Simulation summary

interfacial Si at coincident Mo(110)/Ru(0001), one solute atom per 1.05 nm², matched at 15:16 surface cells, rotated by 24.7°, Ru strained by 3% and 0.9%
functional: r2SCAN
remark: this method missed its lab check; an idealized interface, with no sites tried inside the Ru
Rice-Wang change in cleavage work per impurity atom (negative when embrittling), impurity left on the Mo side of the cleaved interface: -0.59 eV
ΔW$_{sep}$ per unit area, solute staying with the Mo slab on separation: -0.09 J/m^2

isolated neutral As–Bi atom pair, lowest electronic state found, the interaction energy over the bare nuclei's repulsion
functional: scalar-relativistic r2SCAN
remark: not checked against measurements
screening function at r = 0.8 Å: 0.0126
screening function at r = 0.9 Å: 0.00870
screening function at r = 1 Å: 0.00602

gas-phase ion-pair formation e⁻ + pyrazole → C3H3N2⁺ (SMILES C1=C[N]N=C1) + H⁻ + e⁻
functional: B2GP-PLYP-D3(BJ)//ωB97X-D3(BJ)
remark: not checked against measurements
E$_{th}$ (thermochemical, 0 K): 13.56 eV

HZO [Pc], pair made of an interstitial H atom and an O interstitial, an ordered alloy, in its lowest form at each charge
functional: DD-r2SCAN
remark: not checked against measurements
(-/3-) thermodynamic transition level above the valence band edge: 4.58 eV
linear pressure coefficient of ε(-1/-3) − E$_{VBM}$: 6 meV/GPa
shift per unit pressure of the (-1/-3) trap depth measured from the conduction band edge, E$_{C}$ − E$_{T}$: 8 meV/GPa

α-quartz silica, P substitutional on O, charge 0, C1 symmetry, atom: the defect's P, with 2 Si as neighbours
functional: HSE06 at r2SCAN's lattice
Einstein wavenumber ν̃_E in the stiffest direction with the remaining atoms held fixed: 449 cm-1

amorphous ternary oxide containing gallium and zinc in a mole ratio of 1 to 5, Zn atom (bonded to 4 O; 3.98 Å from the defect) at an O vacancy holding one H (charge +1; as H on metal; the missing O was bonded to 4 Zn; nearest metals Zn at 1.7 Å, Zn at 2.1 Å, Zn at 2.7 Å, Zn at 2.7 Å and Ga at 3.2 Å)
functional: HSE06 on r2SCAN geometries
remark: such values missed their lab check; a learned potential made the glass
zinc-67 quadrupolar coupling C_Q: 31.9 MHz

Ge(SiH$_{3}$)$_{2}$(OH)–SiH$_{3}$ molecule in water, before any attack on the bond shown by the dash
functional: ωB97M-V/SMD//B3LYP-D4
Wiberg bond index of the Ge–Si bond to the leaving group: 0.96
intrinsic atomic orbital partial charge on the central germanium atom: 0.33 e
partial charge on the leaving silicon from intrinsic atomic orbital analysis: 0.42 e
E(HOMO): -9.252 eV
LUMO level (possibly a diffuse orbital): 0.746 eV

β-Si3N4 [P63/m], Zn on Si's site, charge 0, spin 1, about Cs symmetry, nucleus: Si with 4 N at 1.72 to 1.75 Å, 1.75 Å from the atom with the most spin, mean of 2 alike
functional: r2SCAN on HSE06 geometries
Voronoi atomic spin population ρ: 0.001 electrons

polar orthorhombic ZrO$_{2}$ with Ge substituting for 6.25% of the cations, (001) film at -2% biaxial strain, one quasi-random Zr30Ge2O64 cell, single domain, axis 1 the long one and 3 along the polarization as counted from fluorite
functional: r2SCAN+rVV10
remark: not checked against measurements
33 component of the piezoelectric stress tensor e: -1.31 C/m2
31 component of the piezoelectric stress tensor e: -1.47 C/m2
32 component of the piezoelectric stress tensor e: -2.35 C/m2
15 component of the piezoelectric stress tensor e: -0.15 C/m2
24 component of the piezoelectric stress tensor e: 0.94 C/m2

BaRhGe3 [I4mm], r2SCAN structure
functional: HSE06 + Boltzmann transport with a constant relaxation time
remark: the same calculation in r2SCAN missed its lab check on Hall coefficients for a constant mean free path; a component's sign depends on the scattering that is assumed
ordinary Hall effect (OHE) coefficient in a weak a-axis magnetic field at 295 K (negative for electrons): 2.67 ×10⁻¹⁰ m³/C
low-field ordinary Hall coeff. (295 K, B ∥ c, n-type negative): 2.39 ×10⁻¹⁰ m³/C
ordinary Hall coefficient R$_{0}$ in the weak-field limit at 295 K, averaged over directions (negative for electron-like carriers): 2.58 ×10⁻¹⁰ m³/C

a-CaMgSi$_{2}$O$_{6}$, reaction Ca-O + H2O → Ca-OH + H-O of one molecule with one Ca-O bond, at one 2.56 Å bond picked as typical, with the attacked Ca bonded to 7 O, and the leaving O to 1 Si, 1 Mg and 2 Ca at angles of 92°, 93° and 96° to the bond
functional: r2SCAN on r2SCAN+rVV10 geometries
remark: the same calculation in r2SCAN+rVV10 missed its lab check on reaction energies; a learned potential made the glass; other bonds change too; the search is unsure in glasses with a metal; the molecule falls apart with no barrier
Δ$_{r}$E relative to the infinitely separated molecule and glass, negative if exoergic: 0.41 eV

defective α-AlF$_{3}$(01$\bar{1}$2) surface with one AlF$_{3}$ added as an ad-unit, ligand transfer F* + SiHCl(CH3)2 → H* + SiFCl(CH3)2, which hands H to the added Al atom (originally bonded to 5 F), 1.92 nm² cell
functional: transition-state theory on rev-vdW-DF2//r2SCAN+rVV10
remark: r2SCAN+rVV10 missed its lab check on barriers; a lower path may exist; the barrier may be largely the molecule's release from another site
lg(r/s⁻¹) per free surface site at 150 °C, starting from the gas at a pressure of 1 Torr: -12.2
lg(r/s⁻¹) per free surface site at 250 °C, starting from the gas at a pressure of 1 Torr: -9.8
lg(r/s⁻¹) per free surface site at 350 °C, starting from the gas at a pressure of 1 Torr: -8.2
log10 of the kinetic constant in s⁻¹ for the adsorbed molecule passing over the barrier at 150 °C: -9.8
log10 of the kinetic constant in s⁻¹ for the adsorbed molecule passing over the barrier at 250 °C: -5.6
log10 of the kinetic constant in s⁻¹ for the adsorbed molecule passing over the barrier at 350 °C: -2.7

N_O in a-Al$_{2}$O$_{3}$ between molybdenum electrodes with (110) surfaces, 4.9 Å from the electrode's outer plane at interface 1, in the amorphous Al2O3, at a site bonded to 3 Al, 8.9×10¹³ per cm²
functional: HSE06
remark: one site in one model; includes a wider rearrangement of the stack; not checked against measurements
defect formation energy at the electrode Fermi level, referenced to N$_{2}$ and O$_{2}$ molecules: 3.92 eV

substitutional Cl at the Ni site 5.0 Å below the Ni/Si-terminated NiSi(010) surface, axes b < a < c
functional: RPBE on rescaled rev-vdW-DF2 geometries
remark: the same calculation in rev-vdW-DF2 missed its lab check on pure metals
E$_{sub}$ (Cl from HCl(g) − ½ H$_{2}$(g), Ni to FM bulk Ni): 5.63 eV

gaseous TeO2Br2, name: dibromodioxotellurium
functional: binary-encounter-Bethe (BEB) theory on Hartree-Fock orbitals with an ωB97M-V threshold
remark: not checked against measurements
σ$_{ion}$ (total, electron impact, 12 eV): 0.0841 Å²
σ$_{ion}$ (total, electron impact, 15 eV): 1.18 Å²
σ$_{ion}$ (total, electron impact, 20 eV): 4.10 Å²
σ$_{ion}$ (total, electron impact, 30 eV): 8.25 Å²
σ$_{ion}$ (total, electron impact, 50 eV): 11.8 Å²
σ$_{ion}$ (total, electron impact, 70 eV): 12.7 Å²

clean Ru(0001), reaction Hacac → acac* + H* (by O-H scission; Hacac = acetylacetone (enol)), 1.01 nm² cell, gas at 10 Pa
functional: transition-state theory on rev-vdW-DF2//r2SCAN+rVV10
remark: this method missed its lab check on sticking probabilities; with estimated vibrations
common logarithm of the forward reaction rate coefficient (per second, from the adsorbed state) at 250 °C: 4.7